Calculated properties

formula, case, theory, remark, result
"hydroxylated α-Al2O3(0001), with 15.3 bridging OH per nm²", "reaction O-GaEt2* + H2O → O-GaEt(OH)* + C2H6 (co-reactant's ligand exchange; following O-H* + GaEt3 → O-GaEt2* + C2H6; the grafted Ga is bonded to one O and one OH of the surface), 1.37 nm² cell", HSE06-D3(BJ)//r2SCAN+rVV10, -, E_LUMO of the reacted slab vs. vacuum (any gas-phase product removed) -0.89 eV
hydroxylated m-HfO2(001) with 7.6 bridging OH per nm², "reaction O-Zr(C5H5)(NMe2)2* + H2O → O-Zr(C5H5)(NMe2)(OH)* + HNMe2 (co-reactant's ligand exchange; following O-H* + ZrCp(NMe2)3 → O-Zr(C5H5)(NMe2)2* + HNMe2; the grafted Zr is bonded to two O and one OH of the surface), lateral cell size 1.06 nm²", HSE06-D3(BJ)//r2SCAN+rVV10, -, E_LUMO of the reacted slab vs. vacuum (any gas-phase product removed) -1.82 eV
"(110)-oriented GaP surface, otherwise free of adsorbates", "reaction PH3(g) + CH3* → PH2* + CH4(g) (exchange with a surface group; the molecule's H atom bonds to the surface group's C atom, and the rest of the molecule stays on the surface) at a surface Ga atom, a neighbouring P is H-terminated, 1.25 nm² supercell", r2SCAN+rVV10, "its k-points omit Γ, so the gap may be too wide", E_LUMO of the reacted slab vs. vacuum (any gas-phase product removed) -3.85 eV
(111)-oriented silicon in which every top surface atom carries one H atom, "etch step (*Si)SiI3 + HF(g) → *SiH + SiI3F(g) (HF breaking the last Si-Si back bond), 1.15 nm² slab model", HSE06-D3(BJ)//r2SCAN+rVV10, "its k-points omit Γ, so the gap may be too wide", "E_LUMO − E_vac of the slab (after the step, any gaseous product desorbed) -3.42 eV"
α-cristobalite SiO2(101) with 4.9 single silanols per nm², "reaction Y-O-H* + ZrCl4 → Y-O-ZrCl3* + HCl (next cycle's ligand exchange; following O-H* + YCp3 → O-Y(C5H5)2* + CpH and then O-Y(C5H5)2* + H2O → O-Y(C5H5)(OH)* + CpH and then O-Y(C5H5)(OH)* + H2O → O-Y(OH)2* + CpH; the grafted Y is bonded to three O and one OH of the surface), 1.63 nm² cell", HSE06-D3(BJ)//r2SCAN+rVV10, "a surface group had already gained or lost an atom, unlike in the equation; the starting fragment isn't quite the equation's", E_LUMO of the reacted slab vs. vacuum (any gas-phase product removed) -2.46 eV
AlN(10-10) surface with one NH2 bonded to each topmost Al atom and one H to each topmost N atom, "reaction N-H* + N-Ti(NH2)3* → (N)2Ti(NH2)2* + NH3 (condensation; following N-H* + TiCl4 → N-TiCl3* + HCl and then N-TiCl3* + NH3 → N-TiCl2(NH2)* + HCl and then N-TiCl2(NH2)* + NH3 → N-TiCl(NH2)2* + HCl and then N-TiCl(NH2)2* + NH3 → N-Ti(NH2)3* + HCl; the grafted Ti is bonded to one NH and one NH2 of the surface), lateral cell size 0.93 nm²", HSE06-D3(BJ)//r2SCAN+rVV10, -, E_LUMO of the reacted slab vs. vacuum (any gas-phase product removed) -1.21 eV
(111)-oriented germanium in which every top surface atom carries one H atom, "etch step (*Ge)GeCl3 + HF(g) + H2O(g) → *GeH + GeCl3F(g) + H2O(g) (HF breaking the last Ge-Ge back bond, with H2O as the proton's relay), 1.25 nm² slab model", r2SCAN+rVV10, "its k-points omit Γ, so the gap may be too wide", "E_LUMO − E_vac of the slab (after the step, any gaseous product desorbed) -3.20 eV"
"4H-SiC(0001), with one H on each top Si atom", "etch step (*C)3Si• + BCl3(g) → (*C)3SiCl + BCl2(g) (the dangling bond taking Cl from BCl3), 0.98 nm² cell", HSE06-D3(BJ)//r2SCAN+rVV10, on the hexagonally stacked one of this polytype's two terraces, "E_LUMO − E_vac of the slab (after the step, any gaseous product desorbed) -3.25 eV"
(2×1)-reconstructed Si0.5Ge0.5(100) surface with each dimer atom terminated by one hydrogen atom, "etch step (*Ge)(*Si)GeF2 + HF(g) + H2O(g) → (*Ge)GeF3 + *SiH + H2O(g) (HF breaking the Ge-Si back bond, with H2O as the proton's relay; once the site has reacted with 1 HF), the Ge whose 2.39 Å bond is severed, initially bonded to F (1.75, 1.77 Å), Si (2.39 Å) and Ge (2.43 Å), simulation cell of 1.22 nm²", r2SCAN+rVV10, "its k-points omit Γ, so the gap may be too wide; one random arrangement of the alloy", "E_LUMO − E_vac of the slab (after the step, any gaseous product desorbed) -3.86 eV"
β-Si3N4(0001) with 6.0 NH2 and 6.0 NH per nm², "reaction Si-N-H* + AlCl3 → Si-N-AlCl2* + HCl (next cycle's ligand exchange; following N-H* + SiCl4 → N-SiCl3* + HCl and then N-SiCl3* + NH3 → N-SiCl2(NH2)* + HCl and then N-SiCl2(NH2)* + NH3 → N-SiCl(NH2)2* + HCl and then N-SiCl(NH2)2* + NH3 → N-Si(NH2)3* + HCl; the grafted Si is bonded to one NH of the surface), 1.50 nm² cell", HSE06-D3(BJ)//r2SCAN+rVV10, -, E_LUMO of the reacted slab vs. vacuum (any gas-phase product removed) -1.28 eV